Calculated properties

ZnInGaO4 [No. 160], point defect Al_{i} | DD-RSH-CAM (remark: this charge state isn't settled) | d_min(Al–O), q = +1: 1.78 Å
pyrrole adsorbed on dried amorphous SiO2, with strained, exposed Si and 1.4 free OH per nm², coverage 0.69 per nm², intact | r²SCAN+rVV10 (remark: one small patch, and a learned potential made the glass; the surface is metastable, as it has a lower form) | net charge of the adsorbed species by Bader partitioning: 0.14 e | E_vac(after adsorption) − E_vac(before adsorption): -0.94 eV
w-AlN, point defect Fe_{Al} | DD-RSH-CAM (remark: this method missed its lab check) | max. stable charge state q: 1 e | minimum stable charge state: -1 e
4H-SiC, O_{i}–C_{i} pair, 4H polytype, charge 0, C1 symmetry, local vibrational mode: the 3rd highest of 6, shared by the defect's C and O | RPBE at r²SCAN's lattice | harmonic vibrational frequency: 1003 cm⁻¹